Simulation summary

| crystal | space group | system | theory | remark | result |
|---|---|---|---|---|---|
| rhodium aluminide | Pm-3m, no. 221 | silicon-on-aluminum substitution (SiAl) | LAK + defect scattering theory | not checked against measurements | residual resistivity per atomic percent in the dilute limit 1.47 μΩ cm per at.% |
| titanium monosilicide | Pnma, no. 62 | platinum-on-silicon substitution (PtSi) | PBEsol + defect scattering theory | not checked against measurements; only the initial slope, as a whole at.% may add far less | average residual resistivity per at.% over crystal directions, dilute limit 118 μΩ cm per at.% |